DFT results

r2SCAN run on wurtzite CdSe (P63mc) with Ga on 2.78% of the Cd sites (4.9×10²⁰ cm⁻³), periodic array of neutral dopants, at the undoped r2SCAN+rVV10 lattice (remark: not checked against measurements) finished: mean linear lattice strain if the cell were freed = -0.025 %, lattice strain along c if the cell were freed = 0.051 %, lattice strain perpendicular to c if the cell were freed = -0.063 %, linear lattice strain per dopant density = -0.51 Å³, computed change in the band gap from the dopants' lattice strain alone = -0.001 eV
r2SCAN run on F-43m ZnTe with [Sb_Te] = 1.1×10²¹ cm⁻³ (6.25% of Te sites), neutral dopant superlattice, r2SCAN+rVV10 cell parameters of the undoped host (remark: not checked against measurements) finished: mean linear lattice strain if the cell were freed = -0.077 %, linear lattice strain per dopant density = -0.69 Å³, computed change in the band gap from the dopants' lattice strain alone = 0.012 eV